Calculated properties

Crystal, Space group, System, Method, Result
Zn3Hg3Se5Te, "C2/m, monoclinic", using the Zn3Sn3Se5Te cell parameters, DFT (PBEsol), theoretical bandgap 0.0 eV
PtCoAl, Pnma, -, DFT (PBEsol), lowest q = 0 optical phonon frequency ν_opt (minus sign if imaginary) 52.18 cm^-1
HgGaSbSe, "R3m, rhombohedral", -, DFT (PBEsol), K0 51 GPa
PtAgCu2, P2/m, -, EAM (force field), isotropic shear modulus μ (Hill approximation) 42.49 GPa; E_VRH 114.7 GPa; Poisson's ratio from the Hill-averaged bulk and shear moduli 0.350; longitudinal wave velocity of the polycrystalline aggregate 3.750 km s⁻¹; polycrystalline transverse sound velocity 1.802 km s⁻¹; elastic Debye temperature θD 252.4 K